Task: estimate the HSE06 on r2SCAN geometries result for the recoil ejection of SiF from the surface of pristine Si(100) in the p(2×2) buckled-dimer reconstruction after an uptake of 3.4 F atoms nm⁻² (SiF group with 3 Si–Si bonds to the solid and its Si at 1.52 Å below the outermost atom, launched as a whole along the outward normal, 1.18 nm² surface cell, T = 0 K) (remark: the same calculation in r2SCAN missed its lab check on differences between elements' cohesive energies).
Answer: unrelaxed removal energy of neutral SiF (all atoms fixed) 6.28 eV

Task: estimate the ωB97X-D3(BJ) result for the transition state of the gas-phase reaction Hf(CH3O)(MeCp)2(CH3) + Si(NH2)4 → Hf(NHSi(NH2)3)(CH3O)(MeCp)2 + CH4 (singlet path; second reactant: a molecular model of an amino group; surface modeled: silicon nitride).
Answer: H-C distance (forming bond) 1.44 Å and Mayer's bond order for the nascent hydrogen-carbon bond 0.45